{"compound": "K2ClBr", "space_group": "P4/mmm", "system": "at 1.5 GPa", "method": "SCAN", "electron effective mass [mₑ]": 0.40}
{"compound": "InPO4", "space_group": "P3_121", "method": "DFT (PBEsol)", "electron effective mass [mₑ]": 0.49}